First-principles data

Si(110), with one F on each top Si atom, etch step (*Si)(*SiF)2SiF + HF(g) → (*SiF)2SiF2 + *SiH (HF breaking the Si-Si back bond), 1.25 nm² cell
functional: r2SCAN+rVV10
zero-point correction to the activation barrier (from the adsorbed state): -0.04 eV
zero-point correction to the transition-state energy (relative to the separated reactants): 0.01 eV
zero-point correction to the adsorption energy before reaction: 0.05 eV
zero-point correction to the reaction energy (from the separated reactants to the product): 0.02 eV

non-crystalline SiO2 carrying 4.1 Si-CH3 moieties per nm², etch step (*O)3Si(CH3) + HF(g) + NH3(g) → (*O)3SiF + CH4(g) + NH3(g) (HF replacing CH3, with NH3 as the proton's relay), at the silicon atom originally bound to oxygen at 1.62, 1.64 and 1.67 Å and to carbon at 1.85 Å, with the 1.85 Å bond being cleaved, 1.45 nm² slab model
functional: r2SCAN+rVV10
remark: one patch of a glass that a learned potential made; one site of one small amorphous model
zero-point correction to the activation barrier (from the adsorbed state): -0.06 eV
zero-point correction to the transition-state energy (relative to the separated reactants): 0.10 eV
zero-point correction to the co-adsorption energy of both molecules before reaction: 0.16 eV

clean Si(001)-2x1, reaction SiH3Cl(g) → SiH2Cl* + H* (dissociative adsorption) at the two atoms of one dimer (bare Ge and bare Ge), 2.36 nm² supercell
functional: r2SCAN+rVV10
zero-point correction to the activation barrier (from the adsorbed state): -0.05 eV
zero-point correction to the transition-state energy (relative to the separated reactants): -0.02 eV
zero-point correction to the adsorption energy before reaction: 0.02 eV
zero-point correction to the reaction energy (from the separated reactants to the product): 0.02 eV